Calculated properties

Crystal & Space group & Method & Calculated E_gap [eV] \\
\hline
MgCdSTe & P3m1, #156 & HSE06@PBE & 1.36 \\